Computed values

Ga2Te2Se [Cc] by r2SCAN+rVV10 -> me* 0.29 m0
intermetallic Y2Ni3Al9 [Cmcm] by r²SCAN -> product of resistivity and electron mean free path along the least favourable axis 33.6 ×10⁻¹⁶ Ω m²
NaTlUSe3 [P21/m] by HSE06 -> calculated band-gap energy 1.76 eV
Fe5ZnAl2 [I4/mmm] by r²SCAN -> 400–700 nm absorption cross section per volume of a sphere in water in the small-particle limit 19 μm²/μm³, 700–1350 nm absorption cross section per volume of a sphere in water in the small-particle limit 5.8 μm²/μm³